First-principles data

crystal & space group & system & theory & result \\
\hline
orthorhombic NbIBrCl₂ & Immm, #71 & - & r2SCAN+rVV10 & first-neighbor distance r(Nb–Cl) 2.32 angstrom; first-neighbor distance r(Nb–Br) 2.71 angstrom; first-neighbor distance r(Nb–I) 2.75 angstrom \\
monoclinic PuTl$_{2}$RbCl$_{6}$ & P2$_{1}$/c & - & r2SCAN+U & avg. Bader vol. (Rb) 28.7 Å^3; avg. Bader vol. (Tl) 33.8 Å^3; avg. Bader vol. (Pu) 20.5 Å^3; avg. Bader vol. (Cl) 35.3 Å^3 \\
orthorhombic In$_{3}$Ag$_{2}$La & Immm & - & r2SCAN meta-GGA & lanthanum 5d density of states at the Fermi energy per eV per lanthanum atom 0.81; lanthanum 4f density of states at the Fermi energy per eV per lanthanum atom 0.10; silver 4d density of states at the Fermi energy per eV per silver atom 0.051; indium 5s density of states at the Fermi energy per eV per indium atom 0.042; indium 5p density of states at the Fermi energy per eV per indium atom 0.38 \\
orthorhombic SnZn$_{2}$Ag$_{5}$ & Immm & 119Sn Mössbauer spectrum & r2SCAN meta-GGA & Sn isomer shift relative to CaSnO$_{3}$ or SnO$_{2}$ 2.55 mm/s; Sn quadrupole splitting -0.20 mm/s; electric field gradient V$_{zz}$ at Sn 2.37 ×10²¹ V/m²; Sn quadrupolar asymmetry parameter η$_{Q}$ 0.14 \\
tetragonal Mn$_{2}$CaSi$_{2}$ & I4/mmm & - & r2SCAN meta-GGA & λ$_{dip}$ (reflectance) 400 nm; reflectivity at the bottom of the spectral dip 41 % \\
triclinic C$_{11}$H$_{15}$ClN$_{2}$O$_{3}$S & P-1 & - & r2SCAN+rVV10 & energy above the hull (EAH) 202 meV/atom; cohesive energy 4.61 eV atom⁻¹; mass density 1.56 g/cc \\
tetragonal AlZn$_{2}$MgCa & I-4m2 & - & r2SCAN meta-GGA & electric field gradient V$_{zz}$ at Ca 1.15 ×10²¹ V/m²; Ca quadrupolar asymmetry parameter η$_{Q}$ 0.00; Ca NQCC (absolute value) 1.13 MHz; highest ν$_{NQR}$(Ca) 0.243 MHz; electric field gradient V$_{zz}$ at Mg -0.14 ×10²¹ V/m²; Mg quadrupolar asymmetry parameter η$_{Q}$ 0.00 \\
triclinic VC$_{2}$O$_{6}$ & P-1 & - & r2SCAN+U+rVV10 shifted to the HSE06 gap & n$_{∞}$ 2.02; high-frequency dielectric constant 4.08; refractive index at a wavelength of 589 nm 2.11; long-wavelength birefringence 0.482; birefringence at 589 nm 0.557; reciprocal dispersive power 14 \\